DFT results

ZnGa2S4 (space group P-42m) by TASK -> computed excess of the least direct gap over the band gap in TASK 0.00 eV
wurtzite LiCl by a calculation of effective masses (r²SCAN on HSE06's structure, without spin-orbit coupling) -> holes' distance to the next band at their edge 0.08 eV
half-Heusler ScNiSb by r²SCAN+rVV10 -> bulk modulus 116 GPa
PdAsTe (space group P213) by the Boltzmann equation for a metal (on r²SCAN's electron-phonon coupling, with PBEsol's spin-orbit correction) -> mean free path of electrons at 300 K in r2SCAN, with any correction for spin-orbit coupling 6.3 nm, phonon-limited resistivity at 300 K in r2SCAN, with any correction for spin-orbit coupling 30.08 μΩ cm, resistivity at 300 K of a square wire 8 nm wide in r2SCAN, with any correction for spin-orbit coupling 55.5 μΩ cm, Drude lifetime of the electrons at 300 K in r2SCAN, with any correction for spin-orbit coupling 10.1 fs, ratio of the highest to the lowest resistivity by direction 1.00, phonon-limited resistivity at 300 K along the best direction 30.08 μΩ cm